Calculated properties

[r²SCAN] LaTaNbGe2 in No. 119: mean imaginary part of the interband dielectric function from 800 to 2500 nm = 20
[r²SCAN+rVV10] HgIn3F3 in P21/m: mean imaginary part of the interband dielectric function from 800 to 2500 nm = 11